{"compound": "Al at the Σ3(111)[1-10] coherent twin boundary in fcc Cu", "system": "substituting for Cu, 3.01 solute atoms per nm²", "method": "r2SCAN + Landauer transport", "remark": "this method missed its lab check on pure metals' clean boundaries; the solute hardly binds there; the solute's site lies off the boundary plane; may not be converged", "specific resistance added to the clean boundary's [fΩ m²]": 0.0376, "specific resistance [fΩ m²]": 0.0627, "mean electron reflection probability [%]": 6.54, "Landauer conductance per area [×10¹⁵ S/m²]": 1.043}